{"formula": "low-density amorphous structure of InGaZnO₄ at 5.53 grams per cubic centimetre", "case": "O atom (neighbours Ga at 1.90 Å (which has 4 O), Zn at 2.03 Å (4 O), Zn at 2.05 Å (4 O), Zn at 2.08 Å (4 O)), defect-free, quenched sample 3, 1 eV broadening, energy scale calibrated to ZnO's measured peak", "xc": "r2SCAN with half a core hole", "remark": "such values missed their lab check; a learned potential made the glass", "oxygen K-edge XAS onset (0.25 Mb cross-section threshold) [eV]": 532.38, "absorption-weighted mean photon energy ⟨E⟩ at the O K edge from 528 to 548 eV [eV]": 538.90, "position of the 1st of 3 absorption peaks at the O K edge [eV]": 534.7, "O K-edge absorption peak energy (2nd of 3 peaks) [eV]": 539.4, "position of the 3rd of 3 oxygen K-edge X-ray absorption peaks [eV]": 547.4}